First-principles data

r2SCAN-D4/SMD//B3LYP-D4 predicts that the aqueous cleavage of the Si-O bond of SiF-O at a corner of the cage Si4O6, whose other corners bear H (a cluster model of SiO2) by HF with H3O⁺ (associative reaction path, 1 M etchant as a preformed complex, 3 added explicit waters) (remark: this method missed its lab check) has a Gibbs energy of the reactant complex relative to the separated reactants (25 °C) of 37.0 kJ/mol, a Gibbs energy of the first transition state relative to the separated reactants (Si-F forms and H transfer, 25 °C) of 43.2 kJ/mol, a Gibbs energy of the intermediate relative to the separated reactants (adduct, 25 °C) of 23.9 kJ/mol and a Gibbs energy of the product complex relative to the separated reactants (25 °C) of -55.5 kJ/mol.
PBE0-D3(BJ)/SMD//B3LYP-D4 predicts that the aqueous oxidation of the Si-Si bond of SiH3-SiH3 (a cluster model of silicon) by H2O2 with NH3 (3 additional explicit water molecules, 1 M preassociated etchant, stepwise oxidation) (remark: this method missed its lab check) has a Gibbs energy of the reactant complex relative to the separated reactants (25 °C) of 30.9 kJ/mol, a Gibbs energy of the first transition state relative to the separated reactants (Si-O forms, 25 °C) of 60.2 kJ/mol, a Gibbs energy of the intermediate relative to the separated reactants (adduct, 25 °C) of 55.0 kJ/mol, a Gibbs energy of the second transition state relative to the separated reactants (Si-O forms, Si-Si breaks and O-O breaks, 25 °C) of 76.7 kJ/mol and a Gibbs energy of the product complex relative to the separated reactants (25 °C) of -457.4 kJ/mol.
ωB97M-V/SMD//B3LYP-D4 gives the aqueous cleavage of the Si-O bond of SiF3-OSiH3 (a cluster model of SiO2) by water (helped by H2SO4) (3 further explicit waters, etchant at 1 mol/L, its parts already together, associative path) (remark: this method missed its lab check) a Gibbs energy of the reactant complex relative to the separated reactants (25 °C) of 26.7 kJ/mol, a Gibbs energy of the first transition state relative to the separated reactants (Si-O forms, 25 °C) of 45.2 kJ/mol, a Gibbs energy of the first intermediate relative to the separated reactants (adduct, 25 °C) of 27.3 kJ/mol, a Gibbs energy of the second intermediate relative to the separated reactants (adduct, 25 °C) of 39.6 kJ/mol, a Gibbs energy of the third transition state relative to the separated reactants (H transfer, 25 °C) of 45.8 kJ/mol and a Gibbs energy of the third intermediate relative to the separated reactants (adduct, 25 °C) of 36.9 kJ/mol.
LC-ωPBE-D3(BJ)/SMD//B3LYP-D4 gives Si-Si bond cleavage in SiHF$_2$-SiH$_3$ (a cluster model of silicon) by HF$_2$⁻ in aqueous solution (3 additional explicit H₂O, etchant at 1 mol L⁻¹, associative reaction path) (remark: this method missed its lab check) a Gibbs energy of the reactant complex relative to the separated reactants (25 °C) of 18.3 kJ/mol, a Gibbs energy of the first transition state relative to the separated reactants (Si-F forms, 25 °C) of 19.4 kJ/mol, a Gibbs energy of the first intermediate relative to the separated reactants (adduct, 25 °C) of -1.4 kJ/mol, a Gibbs energy of the second transition state relative to the separated reactants (Si-F forms and H transfer, 25 °C) of 31.0 kJ/mol, a Gibbs energy of the second intermediate relative to the separated reactants (adduct, 25 °C) of 30.2 kJ/mol and a Gibbs energy of the third transition state relative to the separated reactants (Si-Si breaks, 25 °C) of 80.1 kJ/mol.
r2SCAN-D4/SMD//B3LYP-D4 predicts that the aqueous cleavage of the Si-O bond of SiH2(OSiH3)-OSiH3 (a cluster model of hydrogen silsesquioxane) by acid hydrolysis with H3O⁺ (3 additional explicit H₂O, etchant at 1 mol L⁻¹, associative reaction path) (remark: this method missed its lab check; probably too high, as the hydronium must stay beside the bond) has a Gibbs energy of the reactant complex relative to the separated reactants (25 °C) of 39.7 kJ/mol, a Gibbs energy of the first transition state relative to the separated reactants (Si-O forms and H transfer, 25 °C) of 76.6 kJ/mol, a Gibbs energy of the intermediate relative to the separated reactants (adduct, 25 °C) of 72.1 kJ/mol, a Gibbs energy of the second transition state relative to the separated reactants (Si-O breaks and H transfer, 25 °C) of 77.3 kJ/mol and a Gibbs energy of the product complex relative to the separated reactants (25 °C) of 45.8 kJ/mol.
LC-ωPBE-D3(BJ)/SMD//B3LYP-D4 gives the aqueous cleavage of the Si-N bond of Si(OH)3-NH2 (a cluster model of silicon nitride) by water (helped by acetic acid) (3 additional explicit H₂O, etchant at 1 mol L⁻¹, associative reaction path) (remark: this method missed its lab check) a Gibbs energy of the reactant complex relative to the separated reactants (25 °C) of 2.3 kJ/mol, a Gibbs energy of the first transition state relative to the separated reactants (Si-O forms and H transfer, 25 °C) of 18.6 kJ/mol, a Gibbs energy of the intermediate relative to the separated reactants (adduct, 25 °C) of -12.0 kJ/mol, a Gibbs energy of the second transition state relative to the separated reactants (Si-N breaks, 25 °C) of 4.1 kJ/mol and a Gibbs energy of the product complex relative to the separated reactants (25 °C) of -56.1 kJ/mol.
PBE0-D3(BJ)/SMD//B3LYP-D4 gives the aqueous Ge(OH)F$_2$-OGe(OH)$_3$ + HF$_2$⁻ reaction (Ge–O cleavage, GeO$_2$ cluster model) (3 additional explicit H₂O, etchant at 1 mol L⁻¹, associative reaction path) (remark: this method missed its lab check) a Gibbs energy of the reactant complex relative to the separated reactants (25 °C) of -1.3 kJ/mol, a Gibbs energy of the first transition state relative to the separated reactants (Ge-F forms and H transfer, 25 °C) of 14.6 kJ/mol, a Gibbs energy of the first intermediate relative to the separated reactants (adduct, 25 °C) of -35.2 kJ/mol, a Gibbs energy of the second transition state relative to the separated reactants (Ge-F forms and H transfer, 25 °C) of -8.0 kJ/mol, a Gibbs energy of the second intermediate relative to the separated reactants (adduct, 25 °C) of -42.9 kJ/mol and a Gibbs energy of the third transition state relative to the separated reactants (H transfer, 25 °C) of -31.6 kJ/mol.
ωB97M-V/SMD//B3LYP-D4 gives the aqueous Ge(OH)$_3$-OGe(OH)$_3$ + OH⁻ reaction (Ge–O cleavage, GeO$_2$ cluster model) (3 additional explicit H₂O, etchant at 1 mol L⁻¹, associative reaction path) (remark: this method missed its lab check) a Gibbs energy of the reactant complex relative to the separated reactants (25 °C) of -24.9 kJ/mol, a Gibbs energy of the first transition state relative to the separated reactants (Ge-O forms and H transfer, 25 °C) of -7.6 kJ/mol, a Gibbs energy of the intermediate relative to the separated reactants (adduct, 25 °C) of -38.1 kJ/mol, a Gibbs energy of the second transition state relative to the separated reactants (Ge-O breaks, 25 °C) of 1.3 kJ/mol and a Gibbs energy of the product complex relative to the separated reactants (25 °C) of -19.4 kJ/mol.
ωB97M-V/SMD//B3LYP-D4 gives Hf–O bond cleavage by HCl in the hafnium silicate cluster model Hf(OH)$_3$-OSi(OH)$_3$ in aqueous solution (via initial addition of the incoming ligand to the metal, 1 M etchant as a preformed complex, 3 added explicit waters) (remark: this method missed its lab check; includes the metal's uptake of water; the metal may hold too few waters; forms with a further bridge, which can be much lower, were left out) a Gibbs energy of the reactant complex relative to the separated reactants (25 °C) of -91.3 kJ/mol, a Gibbs energy of the first transition state relative to the separated reactants (Hf-Cl forms, 25 °C) of -43.9 kJ/mol, a Gibbs energy of the first intermediate relative to the separated reactants (with the bond whole and a new group other than water on the metal, 25 °C) of -81.4 kJ/mol, a Gibbs energy of the second transition state relative to the separated reactants (2 H transfers, 25 °C) of -34.7 kJ/mol, a Gibbs energy of the second intermediate relative to the separated reactants (with the bond whole and a new group other than water on the metal, 25 °C) of -43.7 kJ/mol and a Gibbs energy of the product complex relative to the separated reactants (25 °C) of -59.0 kJ/mol.
PBE0-D3(BJ)/SMD//B3LYP-D4 gives aqueous-phase scission of the silicon–oxygen bond in Si(OH)$_2$F-OSiH$_3$ (a molecular model for SiO$_2$) by H$_2$O$_2$ (whose oxygen–oxygen bond stays intact) (3 additional explicit H₂O, etchant at 1 mol L⁻¹, associative reaction path) (remark: this method missed its lab check) a Gibbs energy of the reactant complex relative to the separated reactants (25 °C) of 11.6 kJ/mol, a Gibbs energy of the first intermediate relative to the separated reactants (adduct, 25 °C) of 55.6 kJ/mol, a Gibbs energy of the second transition state relative to the separated reactants (H transfer, 25 °C) of 75.2 kJ/mol, a Gibbs energy of the second intermediate relative to the separated reactants (adduct, 25 °C) of 73.2 kJ/mol, a Gibbs energy of the third transition state relative to the separated reactants (Si-O breaks, 25 °C) of 78.8 kJ/mol and a Gibbs energy of the product complex relative to the separated reactants (25 °C) of 42.2 kJ/mol.
PBE0-D3(BJ)/SMD//B3LYP-D4 predicts that the aqueous cleavage of the Si-O bond of SiH3-OSiH3 (a cluster model of hydrogen silsesquioxane) by acid hydrolysis with H3O⁺ (3 further explicit waters, etchant at 1 mol/L, associative path) (remark: this method missed its lab check; probably too high, as the hydronium must stay beside the bond) has a Gibbs energy of the reactant complex relative to the separated reactants (25 °C) of 34.1 kJ/mol, a Gibbs energy of the first intermediate relative to the separated reactants (adduct, 25 °C) of 71.5 kJ/mol, a Gibbs energy of the second transition state relative to the separated reactants (H transfer, 25 °C) of 69.4 kJ/mol, a Gibbs energy of the second intermediate relative to the separated reactants (adduct, 25 °C) of 68.5 kJ/mol, a Gibbs energy of the third transition state relative to the separated reactants (Si-O breaks and H transfer, 25 °C) of 69.1 kJ/mol and a Gibbs energy of the product complex relative to the separated reactants (25 °C) of 43.7 kJ/mol.
ωB97M-V/C-PCM//B3LYP-D4 predicts that aqueous Si-Ge scission with HF as the etching species (SiH$_2$(OH)-Ge(GeH$_3$)$_3$ cluster for SiGe) (3 additional explicit H₂O, etchant at 1 mol L⁻¹, associative reaction path) (remark: this method missed its lab check) has a Gibbs energy of the reactant complex relative to the separated reactants (25 °C) of 31.5 kJ/mol, a Gibbs energy of the first transition state relative to the separated reactants (Si-F forms and 2 H transfers, 25 °C) of 69.8 kJ/mol, a Gibbs energy of the first intermediate relative to the separated reactants (adduct, 25 °C) of 68.6 kJ/mol, a Gibbs energy of the second intermediate relative to the separated reactants (with the bond broken and a new group on the center, 25 °C) of 44.3 kJ/mol, a Gibbs energy of the third transition state relative to the separated reactants (H transfer, 25 °C) of 41.9 kJ/mol and a Gibbs energy of the product complex relative to the separated reactants (25 °C) of -59.0 kJ/mol.